{"formula": "HfFeGe", "sg": "P-62m", "xc": "DFT-PBEsol", "V/N [Å3/atom]": 14.7}
{"formula": "molybdenum mononitride", "sg": "P31c, #159", "case": "substitutional C on the N site (site 2 of 2), 1 out of 16", "xc": "DFT (LDA)", "energy of substitution [eV]": 1.54}
{"formula": "HfW2TiO8", "sg": "Cmmm, #65", "case": "(010) slab, d_slab = 10.3 Å", "xc": "DFT-PBE", "electronic density of states near the Fermi level (within about 0.2 eV) [states/eV per atom]": 0.525}
{"formula": "Ti3CN2", "sg": "Immm, #71", "case": "(001) slab, d_slab = 13.5 Å", "xc": "WC", "electronic density of states near the Fermi level (within about 0.2 eV) [states/eV per atom]": 0.383}
{"formula": "Ga7AlP8", "sg": "P3m1, #156", "case": "neutral Al-on-Ga antisite defect (site 6 of 7), 48-atom supercell, referenced to the pure elements", "xc": "MACE-MPA-0 (machine-learned potential)", "E_f [eV]": -0.38}
{"formula": "Ge5SiP6", "sg": "Cm, #8", "xc": "HSE06@PBE", "calculated Eg [eV]": 0.70}
{"formula": "CaGe", "sg": "Cmcm, #63", "case": "(001) slab, d_slab = 7.9 Å", "xc": "DFT (LDA)", "surface energy σ [J/m^2]": 0.95}
{"formula": "Ga5As3Sb2", "sg": "Cm, #8", "case": "neutral As vacancy defect (site 3 of 3), 30-atom supercell, referenced to the pure elements", "xc": "SevenNet-0+D3(BJ) (machine-learned potential)", "E_f [eV]": 1.60}
{"formula": "CdZnCl4", "sg": "C2/m", "xc": "DFT (LDA)", "remark": "doubtful", "hole eff. mass (directional harmonic avg.) [mₑ]": 1.319}
{"formula": "Mg3CdSnSiO8", "sg": "R3m, #160", "xc": "DFT-PBEsol", "remark": "doubtful", "hole eff. mass (directional harmonic avg.) [mₑ]": 1.706}
{"formula": "InAl4Sb5", "sg": "Imm2, #44", "xc": "DFT (LDA)", "calculated widest band gap in the vicinity of the Fermi level [eV]": 0.631, "calculated energy of the lowest unoccupied state relative to the highest occupied state [eV]": 0.631}
{"formula": "Pt2Ni2SiGe3", "sg": "Pm, #6", "case": "neutral Pt vacancy defect (next to 4 Ge, 4 Ni and 2 Si), 32-atom supercell, referenced to the pure elements", "xc": "DFT-r2SCAN", "E_f [eV]": 1.78}
{"formula": "CoNiSi2", "case": "slab cut parallel to the (010) plane, approximately 12 Å thick, indexed in the ordered unit cell, with Pt on the outermost Co sites", "xc": "DFT-PBEsol", "work function [eV]": 4.70}
{"formula": "BiSbTe3", "sg": "C2/m", "case": "sheet, 1 layer", "xc": "HSE03", "electron affinity χ [eV]": 4.22}
{"formula": "manganese(II) tungstate", "sg": "P2/c, #13", "case": "(001) slab, d_slab = 10.0 Å", "xc": "DFT-PBE", "VBM depth below vacuum [eV]": 5.34}
{"formula": "Ga3Al2As5", "sg": "Cm, #8", "case": "substitutional Si on the Ga site (site 1 of 3), 1 out of 9", "xc": "MS2", "remark": "doubtful: it includes the strain energy of another functional's geometry", "energy of substitution [eV]": 1.53}
{"formula": "YFeCoB2", "sg": "I-4m2, #119", "xc": "DFT-r2SCAN", "calculated Eg [eV]": 0.00}
{"formula": "rocksalt vanadium monocarbide", "case": "(001) slab, d_slab = 22.6 Å", "xc": "DFT-r2SCAN", "work function [eV]": 4.26, "experiment": "VC (Fm-3m): work function = 3.85 eV (298 K)"}
{"formula": "NiAs-type chromium monoantimonide", "sg": "P63/mmc, #194", "case": "(11-20) slab, d_slab = 4.0 Å", "xc": "PET-OMat-S (machine-learned potential)", "surface energy σ [J/m^2]": 0.73}
{"formula": "elemental silicon", "case": "neutral monovacancy, 54-atom supercell, referenced to the pure elements", "xc": "DFT (LDA)", "remark": "doubtful: it includes the strain energy of another functional's geometry", "E_f [eV]": 3.28, "experiment": "Si (Fd-3m): vacancy formation energy = 4 eV (single crystal, approximate value, deduced from VH4 complex concentration, quenching of hydrogen-doped samples)"}
{"formula": "Li7ZnSi4", "sg": "Cm, #8", "case": "middle dopant pair", "xc": "DFT-r2SCAN", "electronic density of states near the Fermi level (within about 0.4 eV) [states/eV per atom]": 0.199}
{"formula": "MnCo2Ni", "sg": "Pmm2", "xc": "SevenNet-0 (machine-learned potential)", "VRH shear modulus G [GPa]": 53.43, "Young's modulus (Voigt–Reuss–Hill average) [GPa]": 141.8, "Voigt-Reuss-Hill Poisson ratio ν_VRH": 0.327, "longitudinal acoustic velocity (polycrystalline average) [km/s]": 4.860, "polycrystalline shear wave velocity [km/s]": 2.463, "elastic Debye temperature θD [K]": 370.6}
{"formula": "TaWO4", "sg": "I41md", "case": "(110) surface, 9.8 Å film", "xc": "DFT-PBE", "electronic density of states near the Fermi level (within about 0.2 eV) [states/eV per atom]": 0.280}
{"formula": "dilithium selenide", "sg": "Immm, #71", "case": "substitutional Zn on the Li site, 12.5% Zn doping, +0.5% biaxial strain in the (110) plane", "xc": "DFT-PBE", "cell parameter a [Å]": 4.388, "unit-cell edge length b [Å]": 4.267, "c-axis length [Å]": 6.035, "mean dopant-site bond length (CN = 4) [Å]": 2.744, "relative variation of the volume per atom [%]": 3.086}